| Formula | Space group | Case | Theory | Remark | Result |
|---|---|---|---|---|---|
| gas-phase dissociative ionization e⁻ + GeMe3(OiPr) → GeMe2(OiPr)⁺ + CH3 + 2 e⁻ | - | - | PBE0-D3(BJ)//ωB97X-D3(BJ) | not checked against measurements | E_th (thermochemical, 0 K) 9.47 eV |
| cubic AlAs | - | Bi on Al's site | r2SCAN with HSE06 band edges | - | E_ZPL (hole capture, initial charge 0) 1.07 eV; lattice relaxation energy for hole capture by the 0 charge state 0.19 eV; average phonon energy ⟨ħω⟩ for hole trapping at a defect of charge 0 32 meV; classical barrier for nonradiative hole capture in charge state 0 1.02 eV; emission FWHM at 300 K for hole capture in charge state 0 0.25 eV |
| Langmuir–Hinshelwood step Br* + Si2H6* → SiH3SiH2* + HBr* over silicon-terminated C49-TiSi2(021) (a < c < b cell) | - | - | r2SCAN+rVV10//rev-vdW-DF2 | not checked against measurements | reaction energy at infinite separation of the adsorbed species 0.57 eV |
| H-terminated Si(110) (one H per surface Si atom) | - | etch step (*Si)(*SiH)SiF2 + HCl(g) → (*SiH)SiClF2 + *SiH (HCl breaking the Si-Si back bond; once the site has reacted with 1 HF), cell area 1.25 nm² | r2SCAN+rVV10 | - | Si-Cl distance at the transition state (a bond that the reaction forms) 2.52 Å; Si-H distance at the transition state (a bond that the reaction forms) 2.05 Å; scissile Cl–H bond length in the transition structure 1.44 angstrom; scissile Si–Si bond length in the transition-state geometry 2.90 angstrom; lower limit of the transition-state imaginary vibrational frequency 457 cm⁻¹ |
| H + Ti(CH3)Cl3 → HCl + Ti(CH3)Cl2 (abstraction, gas phase) | - | - | ωB97X-D3(BJ) | - | ΔS_rxn at 298 K and 1 bar 61.7 J/(mol K); ZPE correction to ΔH_rxn 9.9 kJ/mol |
| aluminium antimonide (AlSb) | F-43m, cubic | Shockley partial with its Burgers vector at 90° to the dislocation line, Burgers vector 1/6⟨112⟩, line along ⟨110⟩, glide plane (111), core structure: glide set, with the single-period reconstruction, dipole array with cores 21 Å apart | HSE06 on r2SCAN geometries | the same calculation in r2SCAN missed its lab check; the cell has little or no gap, so it may not be converged; an electronic state is unsure | ΔE_core per unit dislocation length, referenced to the structure most stable in r2SCAN, averaged over the Al-core and Sb-core dislocations 0.045 eV/Å |
| am-InGaZnO4 | - | O atom (bonded to 1 In and 2 Ga; 2.71 Å from the defect) at interstitial H (charge -1; as H on metal; nearest metals In at 2.1 Å, In at 2.1 Å, Zn at 2.7 Å, Ga at 2.7 Å and In at 2.7 Å) | LAK on r2SCAN geometries | such values missed their lab check; a learned potential made the glass; usually not the lowest form at this charge | ¹⁷O quadrupole coupling constant (C_Q) 4.68 MHz |
| titanium monoaluminide (TiAl) | P4/mmm, tetragonal | unsupported nanowire of diameter 0.76 nm with its axis along [110], made, indices of the four-atom cell, 8 atoms per repeat, as Al4Ti4 | r²SCAN | magnetic here, unlike the bulk, perhaps spuriously | mean change in bond length after relaxation, relative to the as-cut structure -1.9 %; greatest width of the nanowire between atomic centres 6.0 angstrom |
| bare monoclinic HfO2(-111) | - | band of the skeletal bend at Hf bonded to three Cl and two O (mixed with the antisymmetric Hf-O stretch of O bonded to three Hf; skeletal bend at Hf bonded to Cl and six O; the higher in wavenumber of 2 such; one mode per cell) at the reacting site after the step HfCl4 → HfCl3* + Cl*, 1.3 nm² cell | r2SCAN+rVV10 | the product may have lower forms; less sure, as it couples to atoms that were held | participation of the named motion in the band 35 % |
| cubic gallium monoarsenide | - | Li(i) center | r²SCAN | - | Bader charge on Li for defect charge state q = +1 0.87 e |
| oxygen vacancy with incorporated nitrogen near the interface between amorphous Al2O3 and the amorphous InGaZn4O7 beneath it | - | 5.2 Å into the a-Al2O3 from interface 1 | HISS | one site in one model; the same calculation in HSE06 missed its lab check | +1/-1 CTL referenced to the VBM of amorphous InGaZn4O7 2.64 eV |
| gas-phase reaction Ti(NMe2)3(SMe) → Ti(NMe2)3 + SMe | - | - | a collision-limit estimate on ωB97M(2)//PBE0-D3(BJ) | not checked against measurements | maximum possible log10 k∞ at 200 °C, k∞ in s⁻¹ -19.1; maximum possible log10 k∞ at 300 °C, k∞ in s⁻¹ -12.6; maximum possible log10 k∞ at 400 °C, k∞ in s⁻¹ -7.9 |